First-principles data

r2SCAN+U shifted to the HSE06 gap predicts that Cr3La2MoO12Sr2 (space group C2/m) has an E_onset (direct absorption, α = 10/μm) of 3.04 eV.

r2SCAN with spin–orbit coupling predicts that free carriers (electrons) in AuCdRbS2 (space group Pcca) has a S (300 K, doping 1e+21 cm⁻³) of -28 μV/K.

r2SCAN with spin–orbit coupling gives Fe2Co (space group C2/m) an orbital moment μL of Co for spins parallel to [0.77 0 1] of 0.072 μ_B.

HSE06 with spin–orbit coupling gives BaHfS3 (space group Pnma) a Seebeck coefficient at zero doping and T = 900 K of -798 μV/K.